Co2Cu [P-3m1, trigonal] (+3% biaxial (0001) strain at constant perpendicular cell length) was studied in PET-OMat-S (machine-learned potential), where its energy relative to the unstrained cell equals 25.08 meV/atom and its mean in-plane stress, positive in tension equals 11.11 GPa.

Within GGA-PBE, orthorhombic Ba2LaCu3O7 (+3% biaxial (001) strain at constant perpendicular cell length) (remark: doubtful) is found to have a density of states within about 0.4 eV of the Fermi level of 0.435 states/eV per atom.

Within GGA-PBEsol, AuIn4 [I4/mmm] is found to have a density of states within about 0.2 eV of the Fermi level of 0.411 states/eV per atom.

Within GGA-PBE, TiNiSi2 [Pmn21] is found to have a volume of 13.1 Å³ per atom.